Calculated properties

* In5P4Sb (I-4m2, tetragonal): evGW0@r2SCAN calculated smallest direct gap 0.767 eV
* Ga5AlP2As4 (R3, rhombohedral): r2SCAN calculated smallest direct gap 1.308 eV
* AcAgOSe (P4/nmm, tetragonal), biaxially strained by +1.5% in the (110) plane: HISS calculated smallest direct gap 2.340 eV
* ZnSiN2 (zinc silicon nitride) (I-42d, tetragonal): GW (G0W0@r2SCAN) calculated smallest direct gap 4.964 eV
* normal spinel dimagnesium titanate (Fd-3m, cubic): DD-r2SCANH calculated smallest direct gap 7.668 eV
* NaAlS2 (C2, monoclinic), same cell size and shape as NaAlSe2: rSCAN calculated smallest direct gap 3.651 eV
* In2SnI4 (C2/m), at 0.5 GPa: r2SCANh+SOC calculated smallest direct gap 1.486 eV
* CaO2 (calcium dioxide) (C2/c, monoclinic), -4.5% biaxial strain parallel to (001), zero out-of-plane strain: r2SCANh calculated smallest direct gap 4.799 eV
* ZnO (F-43m), +2.4% uniaxial strain along [001], other dimensions held: PBEsol0 calculated smallest direct gap 2.993 eV, energy relative to the unstrained cell 3.876 meV/atom, uniaxial stress, positive in tension 4.428 GPa; vs experiment: unstrained ZnO (zinc blende, F-43m): band gap 3.27 eV
* Sr2AuSb (Fm-3m): PBE0 calculated smallest direct gap 1.494 eV
* CsRb2KS2 (P-4m2, tetragonal): LDA calculated smallest direct gap 1.775 eV
* CdHgSe2 (P-4m2, tetragonal), P = 8 GPa: r2SCAN+D4 calculated smallest direct gap 0.320 eV